Computed values

Q: What does PET-MAD-S 1.6 (machine-learned potential) give for the (010) surface of Ba2PdGa2 in C2/m (8.6 Å film)?
A: The surface energy γ is 0.7 J/m^2.

Task: estimate the r2SCAN result for the (001) surface of CaCo$_4$In$_6$ in I$\bar{4}$2m (9.5 Å film).
Answer: surface energy γ 1.2 J/m^2

Task: estimate the LDA result for the (100) surface of TaAu$_5$ in C2/m (11.9 Å film) (remark: doubtful: it includes the strain energy of another functional's geometry).
Answer: surface energy γ 1.5 J/m^2

Task: estimate the HSE06 result for the (100) surface of ZrMo$_4$ in I4/m (14.3 Å film) (remark: doubtful: it includes the strain energy of another functional's geometry).
Answer: surface energy γ 2.8 J/m^2

Q: What does optB88-vdW give for the (001) surface of NbSi in P2$_1$3 (10.0 Å film) (remark: doubtful: it includes the strain energy of another functional's geometry)?
A: The surface energy γ is 2.1 J/m^2.

Q: What does mBEEF give for a SnAg₂BeS₄(100) slab in #121 (13.1 Å thin film) (remark: doubtful: it includes the strain energy of another functional's geometry)?
A: The surface energy γ is 0.7 J/m^2.

Q: What does HSE06 give for the (110) surface of ScZrInGa in P4mm (8.7 Å film) (remark: doubtful: it includes the strain energy of another functional's geometry)?
A: The surface energy γ is 1.2 J/m^2.

Task: estimate the PET-OMAD-S+D3(BJ) (machine-learned potential) result for the (010) surface of Cu2CdGeS3Te in Cm (4.0 Å film).
Answer: surface energy γ 0.8 J/m^2

Q: What does HSE06 give for the (001) surface of FeCo$_3$Ge in Cmcm (4.0 Å film) (remark: doubtful: it includes the strain energy of another functional's geometry)?
A: The surface energy γ is 1.8 J/m^2.

Task: estimate the LDA result for the (010) surface of K$_2$SrCd$_2$O$_4$ in C2/m (3.7 Å film) (remark: doubtful: it includes the strain energy of another functional's geometry).
Answer: surface energy γ 0.6 J/m^2

Q: What does SevenNet-l3i5 (machine-learned potential) give for the (110) surface of CrTiCN in P4mm (10.4 Å film)?
A: The surface energy γ is 0.9 J/m^2.

Task: estimate the LDA result for the (010) surface of Mg2Pt3Al in Cmmm (12.3 Å film) (remark: doubtful: it includes the strain energy of another functional's geometry).
Answer: surface energy γ 2.0 J/m^2

Q: What does r2SCAN give for the (100) surface of CoPd$_3$ in I4/mmm (7.6 Å film) (remark: doubtful: it includes the strain energy of another functional's geometry)?
A: The surface energy γ is 1.6 J/m^2.

Task: estimate the r2SCAN result for the (101) surface of Ru$_2$PtAl$_3$ in P4/mmm (8.6 Å film).
Answer: surface energy γ 2.6 J/m^2

Q: What does r2SCAN give for the (110) surface of Nb$_2$RhCo in P4/mmm (5.9 Å film)?
A: The surface energy γ is 2.5 J/m^2.

Q: What does LDA give for the (10$\bar{1}$0) surface of AgF (silver monofluoride) in P6$_3$/mmc (7.9 Å film) (remark: doubtful: it includes the strain energy of another functional's geometry)?
A: The surface energy γ is 0.5 J/m^2.